Calculated properties

Compound, Space group, Case, Theory, Remark, Result, measured
CrB4, Immm, "(110) surface, 9.7 Å film", DFT (LDA), doubtful: it includes the strain energy of another functional's geometry, surface energy 2.78 J/m2, -
trigonal WTaSe2Te2, P3m1, "Sb_{Se} center (next to 3 W), 1 in every 8 substituted", optB88-vdW, doubtful, density of states within about 0.4 eV of the Fermi level 0.501 states/eV per atom, -
hexagonal In2GaAlO6, P-6m2, "neutral Al_{In} center, periodic cell with 30 atoms", HSE06@PBE, -, calculated widest gap near the Fermi level 3.095 eV; calculated gap between filled and empty levels 3.095 eV, -
monoclinic Zn3S2Se, Cm, -, PBE0, -, calculated band gap 3.64 eV, -
4H-silicon carbide(10-10), P6_3mc, "hydrogen-terminated film, 8.0 Å thick", HSE03, -, calculated smallest direct gap 3.528 eV, "bulk SiC (cubic, F-43m): smallest direct gap 6.0 eV (300 K)"
tetragonal Al4PAs2Sb, P-42m, "neutral As_{P} center, periodic cell with 64 atoms", B3LYP, -, calculated widest gap near the Fermi level 1.965 eV; calculated gap between filled and empty levels 1.965 eV, -
rhombohedral Hf2CN, R-3m, "P_{C} center, 1 in every 7 substituted", DFT-PBE, -, density of states within about 0.4 eV of the Fermi level 0.219 states/eV per atom, -
cubic Rb2MoAgCl6, Fm-3m, "Se_{Cl} center, 1 in every 18 substituted", DFT-PBEsol, -, substitution energy 1.59 eV, -
monoclinic NbWSe3S, Cm, -, PBE+D3(BJ), doubtful, density of states within about 0.4 eV of the Fermi level 0.479 states/eV per atom, -
cubic KIn3, Fm-3m, -, DFT-PBE, doubtful: it includes the strain energy of another functional's geometry, formation energy -0.01 eV/atom, -
Al3As2Bi, I-4m2, "(100) surface, 8.3 Å film", LAK, doubtful: it includes the strain energy of another functional's geometry, surface energy 0.65 J/m2, -
La3PTe2, I4/mmm, "(110) surface, 9.5 Å film", DFT-PBEsol, -, mean distance to the nearest neighbour 2.951 Å; distance between the film's outermost nuclei 6.691 Å; shortest distance between two atoms 2.809 Å, -
cubic palladium(111), Fm-3m, film 4.5 angstroms in thickness, DFT-PBEsol, -, density of states within about 0.2 eV of the Fermi level 2.377 states/eV per atom, -
orthorhombic SnPbZrTiO6, Imm2, -, DFT-PBEsol, -, hole mass (harmonic mean over directions) 0.547 m_e; highest zone-centre vibration of the computed cell 802.5 cm⁻¹, -
C15 HfFe2, Fd-3m, "Mo_{Fe} center, 1 in every 16 substituted", rev-vdW-DF2, doubtful: it includes the strain energy of another functional's geometry, substitution energy 0.72 eV, -
MoSTe, -, "Bi_{Te} center in a sheet, 1 in every 12 substituted", DFT-r2SCAN, -, calculated widest gap near the Fermi level 0.855 eV; calculated gap between filled and empty levels 0.000 eV, -
rhombohedral antimony telluride, R-3m, "2D sheet, 3L", DFT-r2SCAN, -, electron affinity 4.29 eV, -
tetragonal LaCu2Sn2(100), P4/nmm, film 8.9 angstroms in thickness, DFT-PBEsol, -, mean distance to the nearest neighbour 2.685 Å; distance between the film's outermost nuclei 7.372 Å; shortest distance between two atoms 2.540 Å, -
rhombohedral ordered AlP0.5Sb0.5(11-20), R3m, film 8.2 angstroms in thickness, DFT-PBEsol, -, mean distance to the nearest neighbour 2.427 Å; distance between the film's outermost nuclei 7.292 Å; shortest distance between two atoms 2.337 Å, -
gamma-gallium selenide, R3m, "2D sheet, 1 monolayer", PBE+D3(BJ), -, electron affinity 3.80 eV, GaSe (phase not stated): electron affinity 3.35 eV
trigonal InGa2N3, P3m1, -, DFT-PBE, -, lattice constant a 3.335 Å; lattice constant c 16.40 Å, -
Sr2MgWO6, I4/m, "neutral Mg vacancy, 40-atom cell", DFT-r2SCAN, -, net spin moment of the cell 2 μB; largest spin moment on one atom 0.182 μB, -
monoclinic MnCu5, P2/m, -, LDA (VWN), -, density of states within about 0.2 eV of the Fermi level 0.482 states/eV per atom; spin polarisation near the Fermi level -33.57 %; largest spin moment on one atom 3.233 μB, -
monoclinic ordered MoS0.25Te1.75, Pm, "2D sheet, 1 monolayer", PET-OMat-S (machine-learned potential), doubtful: it includes the strain energy of another functional's geometry, formation energy -0.27 eV/atom, -
trigonal W2Mo2S7Te, P3m1, "N_{S} center (site 1 of 7), 1 in every 21 substituted", r2SCAN+rVV10, -, calculated gap between filled and empty levels 0.000 eV, -
trigonal Zn3SeTe2, P3m1, -, DFT-PBEsol, doubtful, mean electronic relative permittivity 9.074; long-wavelength refractive index (mean over directions) 3.012, -
MoVS4, P-6m2, "neutral V vacancy, 24-atom cell", DFT-PBE, -, density of states within about 0.4 eV of the Fermi level 0.296 states/eV per atom; net spin moment of the cell 0.004 μB; largest spin moment on one atom 0.000 μB, -
Au, Fm-3m, "(111) surface, 9.3 Å film", DFT-PBE, doubtful: it includes the strain energy of another functional's geometry, surface energy 0.56 J/m2, "Au (fcc, Fm-3m): mean surface energy 1.4 J/m²"
SbAs3P3I3, -, 2D sheet, PET-MAD-S 1.6 (machine-learned potential), -, formation energy -0.01 eV/atom, -
monoclinic Ti2NbTa2C5, C2/m, -, DFT-PBE, -, density of states within about 0.4 eV of the Fermi level 0.319 states/eV per atom, -
trigonal Hf2S2SeTe, P3m1, "Lu_{Hf} center (6-fold site), 1 in every 8 substituted", optB88-vdW, doubtful: it includes the strain energy of another functional's geometry, substitution energy -0.27 eV, -
monoclinic ordered PtS0.25Se1.75, Pm, -, r2SCAN+rVV10, -, lattice constant a 5.324 Å; lattice constant b 7.412 Å; lattice constant c 6.418 Å, -